DFT results

Within transition-state theory on r2SCAN+rVV10, isolated W(ads) on biaxially strained Pt(111) (ε = −3%, compressive) (remark: not checked against measurements; the program warned about an electronic state; the prefactor is assumed, and may be tenfold off) is found to have a hop frequency per pathway in the easiest direction at 25 °C of 9.3e+09 s⁻¹, a hop frequency per pathway in the easiest direction at 100 °C of 4.3e+10 s⁻¹ and a hop frequency per pathway in the easiest direction at 250 °C of 2.7e+11 s⁻¹. Within transition-state theory on HSE06//r2SCAN+rVV10 with r2SCAN+rVV10's prefactor, Os/MgO(100) (single adatom, bare surface) (remark: the same calculation in r2SCAN+rVV10 missed its lab check on barriers; functionals disagree on its spin) is found to have a hop frequency per pathway in the easiest direction at 25 °C of 200 s⁻¹, a hop frequency per pathway in the easiest direction at 100 °C of 17000 s⁻¹, a hop frequency per pathway in the easiest direction at 250 °C of 2.6e+06 s⁻¹ and a hop frequency per pathway in the easiest direction at 400 °C of 4.2e+07 s⁻¹. a single Bi adatom on monolayer 1T-ZrS2 was studied in transition-state theory on HSE06//r2SCAN+rVV10 (remark: the same calculation in r2SCAN+rVV10 missed its lab check on barriers; the prefactor is assumed, and may be tenfold off), where its hop frequency per pathway in the easiest direction at 25 °C equals 1.9e+08 s⁻¹, its hop frequency per pathway in the easiest direction at 100 °C equals 1.9e+09 s⁻¹, its hop frequency per pathway in the easiest direction at 250 °C equals 2.9e+10 s⁻¹ and its hop frequency per pathway in the easiest direction at 400 °C equals 1.4e+11 s⁻¹. a single Ti adatom on Cu(100) under 3% of biaxial tension was studied in transition-state theory on r2SCAN+rVV10 (remark: not checked against measurements), where its hop frequency per pathway in the easiest direction at 25 °C equals 390000 s⁻¹, its hop frequency per pathway in the easiest direction at 100 °C equals 9.6e+06 s⁻¹, its hop frequency per pathway in the easiest direction at 250 °C equals 3.7e+08 s⁻¹ and its hop frequency per pathway in the easiest direction at 400 °C equals 2.8e+09 s⁻¹. Within transition-state theory on PBEsol with r2SCAN+rVV10's prefactor, a lone Sb ad-atom on Ta(110) (remark: the same calculation in r2SCAN+rVV10 missed its lab check on barriers) is found to have a hop frequency per pathway in the easiest direction at 25 °C of 24000 s⁻¹, a hop frequency per pathway in the easiest direction at 100 °C of 930000 s⁻¹, a hop frequency per pathway in the easiest direction at 250 °C of 6e+07 s⁻¹ and a hop frequency per pathway in the easiest direction at 400 °C of 6e+08 s⁻¹.